{"compound": "HfC (hafnium carbide)", "space_group": "#225", "system": "interstitial Cd (Cdᵢ)", "method": "optB86b-vdW on r2SCAN geometries", "remark": "not checked against measurements; it pushes an atom of C off its site", "dissolution energy of Cd, referenced to bulk Cd [eV]": 9.14}